We ran HSE06 hybrid DFT on Ar migration by the interstitial mechanism in GeO2 (P3121) (α-quartz, charge 0) and found that its migration energy barrier along the [0 0 1] direction is 0.23 eV.

We ran RPA+ on r²SCAN's orbitals on interstitial C diffusion in gallium arsenide (zinc-blende, charge state 0, unpaired electrons: 2) (remark: The search reached its limit of time before it had tried every likely hop, so a lower path is likelier than usual; If the spin changes on the way, to 0 unpaired electrons, the barrier in r2SCAN could be as low as 0.86 eV; If the spin changes on the way, to 0 unpaired electrons, the barrier in HSE06 could be as low as 0.87 eV) and found that its barrier to long-range migration in 3D is 1.13 eV.

When interstitial Ag diffusion in hafnium silicate (I41/amd) (zircon-type, charge state 0, unpaired electrons: 1) is calculated with r2SCAN meta-GGA, the migration energy barrier along the [0 0 1] direction is 0.08 eV.

We ran r2SCAN meta-GGA on Br migration by the interstitial mechanism in SnO2 (P42/mnm) (rutile, charge -1) (remark: In r2SCAN a form with the displaced host atom further from the guest, or the host further rearranged, lies up to 0.5 eV below the lowest compact form) and found that its migration energy barrier along the [0 0 1] direction is 0.11 eV and its upper limit of the migration energy for three-dimensional diffusion is 0.48 eV.

We ran r2SCAN meta-GGA on interstitial Ga diffusion in silicon (diamond-cubic, charge state +1) and found that its barrier to long-range migration in 3D is 1.33 eV.

When In vacancy hopping in InSbS3 (Pnma) (ion charge: 3, path: the easiest) is calculated with HSE06 on a learned potential's paths, the diffusion energy barrier is 1.23 eV.

We ran RPA+ on r²SCAN's orbitals on Ga migration by the interstitial mechanism in InP (zinc-blende, charge +1) and found that its barrier to long-range migration in 3D is 1.04 eV.

When diffusion of O-site C via O vacancies in aluminum oxide (θ-phase, charge state -2) is calculated with HSE06 hybrid DFT (remark: At the highest saddle the closed shell isn't the lowest electronic state; this method missed its lab check), the diffusion barrier along [0 1 0] is 4.11 eV.

We ran CCSD(T) embedded in RPA+ on interstitial H diffusion in IGZO (ordered crystalline, charge state +1) (remark: this method missed its lab check) and found that its diffusion barrier along [0 1 0] is 0.43 eV.

We ran HSE06 hybrid DFT on interstitial Br diffusion in hafnia (monoclinic, charge state +1) (remark: this method missed its lab check) and found that its hopping barrier within the (1 0 0) plane is 1.69 eV.

We ran HSE06 hybrid DFT on O migration by the interstitial mechanism in AlAs (F-43m) (zinc-blende, charge 0) (remark: The program warned of excitonic_instability at the lowest form or on the highest hop, so an electronic state may not be the lowest) and found that its E_mig for 3D diffusion is 1.63 eV.

When interstitial W diffusion in boron nitride (P63/mmc) (hexagonal, charge state +2, unpaired electrons: 2) is calculated with r2SCAN meta-GGA, the barrier to migration along the (0 0 1) plane is 1.83 eV.

When Ar migration by the interstitial mechanism in ZnSe (zinc-blende, charge 0) is calculated with r2SCAN meta-GGA (remark: this method missed its lab check), the barrier to long-range migration in 3D is 0.57 eV.

When diffusion of Y-site Al via Y vacancies in yttria (bixbyite, charge state -3) is calculated with RPA+ on HSE06's orbitals (remark: this method missed its lab check), the barrier to long-range migration in 3D is 2.31 eV.

We ran r²SCAN on a learned potential's paths on Zn vacancy hopping in strontium zinc oxide (Pnma) (ion charge: 2, path: the easiest) and found that its diffusion energy barrier is 1.45 eV.

We ran RPA+ on HSE06's orbitals on interstitial Cl diffusion in beryllium oxide (wurtzite, charge state -1) (remark: this method missed its lab check) and found that its barrier to long-range migration in 3D is 2.06 eV.

We ran r²SCAN on a learned potential's paths on Ga vacancy hopping in gallium niobate (C2/m) (ion charge: 3, path: the easiest) and found that its diffusion energy barrier is 1.56 eV.

When interstitial Ca diffusion in gallium antimonide (zinc-blende, charge state +2) is calculated with RPA+ on r²SCAN's orbitals, the barrier to long-range migration in 3D is 1.49 eV.

We ran HSE06 hybrid DFT on diffusion of Ga-site Ge via Ga vacancies in gallium(III) oxide (β-phase, charge state -2) (remark: this method missed its lab check) and found that its diffusion barrier along [0 1 0] is 3.01 eV.

We ran RPA+ on r²SCAN's orbitals on interstitial Ti diffusion in zirconium silicate (zircon-type, charge state +4) (remark: In r2SCAN a form with the displaced host atom further from the guest, or the host further rearranged, lies up to 0.6 eV below the lowest compact form; this method missed its lab check) and found that its diffusion barrier along [0 0 1] is 0.65 eV.

We ran RPA+ on HSE06's orbitals on interstitial Ag diffusion in boron arsenide (zinc-blende, charge state +1) (remark: this method missed its lab check) and found that its barrier to long-range migration in 3D is 1.13 eV.

When diffusion of O-site S via O vacancies in zinc oxide (wurtzite, charge state 0) is calculated with RPA+ on r²SCAN's orbitals (remark: In r2SCAN, at the highest saddle, a mostly filled level lies 0.18 eV above the host's conduction edge, so with that method's gap the defect may not hold this charge there; this method missed its lab check), the hopping barrier within the (0 0 1) plane is 2.85 eV.

When interstitial Mg diffusion in titanium dioxide (rutile, charge state +2) is calculated with r2SCAN meta-GGA (remark: this method missed its lab check), the diffusion barrier along [0 0 1] is 0.38 eV.

We ran RPA+ on r²SCAN's orbitals on diffusion of Si-site P via Si vacancies in silicon carbide (4H, charge state -2, unpaired electrons: 1) (remark: The program warned of lost_moment; this method missed its lab check) and found that its hopping barrier within the (0 0 1) plane is 3.29 eV.

We ran r2SCAN meta-GGA on interstitial Zn diffusion in disilicon dinitride oxide (orthorhombic, charge state 0) (remark: this method missed its lab check) and found that its diffusion barrier along [0 0 1] is 0.47 eV.

We ran HSE06 hybrid DFT on interstitial Mo diffusion in LAO (R-3c) (rhombohedral, charge state +2, unpaired electrons: 4) (remark: If the spin changes on the way, to 2 unpaired electrons, the barrier in r2SCAN could be as low as 0.89 eV; If the spin changes on the way, to 2 unpaired electrons, the barrier in HSE06 could be as low as 0.89 eV; If the spin changes on the way, to 0 unpaired electrons, the barrier in r2SCAN in the smaller cell could be as low as 1.03 eV; In r2SCAN, in the smaller cell, this record's own spin lies at only 1.24 eV at the highest saddle of the path with 0 unpaired electrons) and found that its E_mig for 3D diffusion is 2.15 eV.

We ran r2SCAN meta-GGA on interstitial S diffusion in aluminum nitride (wurtzite, charge state -2) (remark: r2SCAN's barrier changed by +0.35 eV from the smaller supercell to the larger, so it may not be converged in the cell's size; this method missed its lab check) and found that its hopping barrier within the (0 0 1) plane is 1.05 eV.

We ran HSE06 hybrid DFT on F migration by the vacancy mechanism in In2O3 (bixbyite, on O's site, paired with a vacancy of O, charge +3) (remark: The guest and the vacancy have formal charges of one sign, so they may repel, and be kept together only by the definition; this method missed its lab check) and found that its barrier to long-range migration in 3D is 1.04 eV.

We ran r²SCAN on a learned potential's paths on Cu vacancy hopping in Cu3AsS4 (Pmn21) (ion charge: 1, path: the easiest) and found that its diffusion energy barrier is 0.81 eV.

When Ge migration by the vacancy mechanism in NiSi2 (Fm-3m) (fluorite-type, on Si's site, paired with a vacancy of Si) is calculated with r2SCAN meta-GGA, the E_mig for 3D diffusion is 1.42 eV and the highest solute-jump saddle-point energy E_sp is 1.01 eV.

When interstitial Hf diffusion in tungsten disulfide (P63/mmc) (bulk 2H, charge state 0) is calculated with r2SCAN meta-GGA (remark: In r2SCAN a form with the displaced host atom further from the guest, or the host further rearranged, lies up to 0.2 eV below the lowest compact form; If the spin changes on the way, to 2 unpaired electrons, the barrier in r2SCAN could be as low as 0.64 eV; If the spin changes on the way, to 2 unpaired electrons, the barrier in HSE06 could be as low as 0.69 eV), the barrier to migration along the (0 0 1) plane is 0.77 eV and the upper limit of the migration energy for three-dimensional diffusion is 1.93 eV.

We ran RPA+ on r²SCAN's orbitals on interstitial P diffusion in gallium nitride (wurtzite, charge state +3) (remark: this method missed its lab check) and found that its hopping barrier within the (0 0 1) plane is 1.11 eV.